Computed values

Calculations on the aqueous oxidation of the Si-P bond of SiH2(OH)-PH2 (a cluster model of phosphorus-doped silicon) by H2SO5 (stepwise oxidation mechanism, with 3 additional explicit waters, etchant as a preformed complex at 1 M) with PBE0-D3(BJ)/SMD//B3LYP-D4 (remark: this method missed its lab check; B3LYP-D4 and ωB97M-V disagree, so the saddle may be misplaced) yield a Gibbs free energy barrier at 25 °C (largest rise from the reactants or any preceding minimum) of 65.0 kJ/mol and a base-10 logarithm of the per-bond Eyring rate in s⁻¹ at 25 °C and a pre-associated etchant concentration of 1 mol L⁻¹ of 1.4.

With PBE0-D3(BJ)/SMD//B3LYP-D4, we obtain for the HF-induced splitting of the Si–N bond in a water-solvated silicon nitride cluster (Si(OH)3-NHSiH3) (plus 4 explicit H2O, etchant conc. 1 M, proceeding associatively) (remark: this method missed its lab check; ωB97M-V's Si-N barriers are far below those from measured etch rates) a Gibbs free energy barrier at 25 °C (largest rise from the reactants or any preceding minimum) of 55.2 kJ/mol and a common logarithm of the transition-state theory (TST) rate per bond per second in 1 molar etchant at 25 °C of 3.1.

Calculations on the aqueous cleavage of the Zn-O bond of Zn(OH)(H2O)2-OIn(OH)2(H2O) (a cluster model of an oxide of In, Ga, Zn or Sn, such as IGZO or ITO) by acid hydrolysis with H3O⁺ (extra explicit H2O: 3, etchant: 1 mol/L, reaction type: hydrolysis) with ωB97M-V/SMD//B3LYP-D4 (remark: this method missed its lab check; the metal has fewer neighbors than in many solids, so may react far more easily than its film; the metal may hold too few waters; ωB97M-V's barriers on metals are below measured ones; forms with a further bridge, which can be much lower, were left out) yield a Gibbs free energy barrier at 25 °C (largest rise from the reactants or any preceding minimum) of 27.9 kJ/mol and a common logarithm of the transition-state theory (TST) rate per bond per second in 1 molar etchant at 25 °C of 7.9.

Calculations on the aqueous cleavage of the Si-O bond of SiF3-OSi(OH)F2 (a cluster model of SiO2) by water (helped by H3PO4) (3 further explicit waters, etchant at 1 mol/L, associative path) with ωB97M-V/C-PCM//B3LYP-D4 (remark: this method missed its lab check; a lower path may exist) yield a Gibbs energy of activation at 25 °C taken as the largest increase from the reactants or any preceding minimum on or off the reaction path of 45.8 kJ/mol and a common logarithm of the transition-state theory (TST) rate per bond per second in 1 molar etchant at 25 °C of 4.8.

Calculations on Al-N bond breaking by acid hydrolysis (H3O⁺, aqueous) in the Al(NH2)2(NH3)-NHAl(NH2)2(NH3) cluster model of AlN (extra explicit H2O: 3, etchant: 1 mol/L, reaction type: hydrolysis) with PBE0-D3(BJ)/SMD//B3LYP-D4 (remark: this method missed its lab check; the metal has fewer neighbors than in many solids, so may react far more easily than its film; the metal may hold too few waters; ωB97M-V's barriers on metals are below measured ones; forms with a further bridge, which can be much lower, were left out) yield a Gibbs free energy barrier at 25 °C (largest rise from the reactants or any preceding minimum) of 52.5 kJ/mol and a common logarithm of the transition-state theory (TST) rate per bond per second in 1 molar etchant at 25 °C of 3.6.

With ωB97M-V/C-PCM//B3LYP-D4, we obtain for Si–O bond cleavage by HF in the low-k organosilicate cluster model Si(CH3)(OH)2-OSiH3 in aqueous solution (1 extra explicit H2O, 1 M etchant, associative mechanism) (remark: this method missed its lab check) a Gibbs free energy barrier at 25 °C (largest rise from the reactants or any preceding minimum) of 92.9 kJ/mol and a common logarithm of the transition-state theory (TST) rate per bond per second in 1 molar etchant at 25 °C of -3.5.

With ωB97M-V/SMD//B3LYP-D4, we obtain for OH⁻-mediated Al–O bond scission in the Al2O3 model cluster AlCl2(H2O)-OAl(OH)2(H2O) in water (extra explicit H2O: 3, etchant: 1 mol/L, reaction type: hydrolysis) (remark: this method missed its lab check; the metal has fewer neighbors than in many solids, so may react far more easily than its film; the metal may hold too few waters; ωB97M-V's barriers on metals are below measured ones; forms with a further bridge, which can be much lower, were left out) a Gibbs free energy barrier at 25 °C (largest rise from the reactants or any preceding minimum) of 29.9 kJ/mol and a common logarithm of the transition-state theory (TST) rate per bond per second in 1 molar etchant at 25 °C of 7.6.

With LC-ωPBE-D3(BJ)/SMD//B3LYP-D4, we obtain for P–O bond cleavage in PO(OH)2-OPO(OH)2 (a cluster model of phosphosilicate glass) by H3PO4 in aqueous solution (plus 3 explicit H2O, etchant conc. 1 M, proceeding associatively) (remark: this method missed its lab check) a Gibbs free energy barrier at 25 °C (largest rise from the reactants or any preceding minimum) of 106.9 kJ/mol and a common logarithm of the transition-state theory (TST) rate per bond per second in 1 molar etchant at 25 °C of -5.9.

With r2SCAN-D4/SMD//B3LYP-D4, we obtain for the aqueous cleavage of the Ge-Ge bond of Ge(OH)2F-GeH3 (a cluster model of germanium) by water (3 further explicit waters, in pure water, associative path) (remark: this method missed its lab check; ωB97M-V's barriers for Ge and SiGe are far above those from measured etch rates) a Gibbs free energy barrier at 25 °C (largest rise from the reactants or any preceding minimum) of 149.1 kJ/mol and a log10 of the Eyring rate constant per bond (s⁻¹) in pure water at 25 °C of -13.3.

With LC-ωPBE-D3(BJ)/SMD//B3LYP-D4, we obtain for the SiF3-SiH(SiH3)2 + HO2⁻ reaction in water (Si–Si bond oxidation, silicon cluster model) (3 additional explicit water molecules, 1 M etchant, stepwise oxidation) (remark: this method missed its lab check; another path, with a much lower barrier, may be taken instead) a Gibbs free energy barrier at 25 °C (largest rise from the reactants or any preceding minimum) of 63.6 kJ/mol and a common logarithm of the transition-state theory (TST) rate per bond per second in 1 molar etchant at 25 °C of 1.7.

With ωB97M-V/C-PCM//B3LYP-D4, we obtain for Al–N bond cleavage in Al(OH)F(H2O)-NHAl(OH)2(H2O) (a cluster model of AlN) by HF in aqueous solution (3 additional explicit water molecules, 1 M etchant, pathway in which the metal first binds the incoming group) (remark: this method missed its lab check; the metal has fewer neighbors than in many solids, so may react far more easily than its film; the metal may hold too few waters; ωB97M-V's barriers on metals are below measured ones; forms with a further bridge, which can be much lower, were left out) a Gibbs free energy barrier at 25 °C (largest rise from the reactants or any preceding minimum) of 59.9 kJ/mol and a common logarithm of the transition-state theory (TST) rate per bond per second in 1 molar etchant at 25 °C of 2.3.

With ωB97M-V/SMD//B3LYP-D4, we obtain for H2F3⁻-induced Si–N scission of Si(OSiH3)3-NHSiH3 (SiON cluster model) in water (plus 3 explicit H2O, etchant conc. 1 M, proceeding associatively) (remark: this method missed its lab check; ωB97M-V's Si-N barriers are far below those from measured etch rates) a Gibbs free energy barrier at 25 °C (largest rise from the reactants or any preceding minimum) of 50.8 kJ/mol, a common logarithm of the transition-state theory (TST) rate per bond per second in 1 molar etchant at 25 °C of 3.9 and a log_10 of the per-bond second-order Eyring rate constant (M⁻¹ s⁻¹) at 25 °C in the dilute limit of 3.9.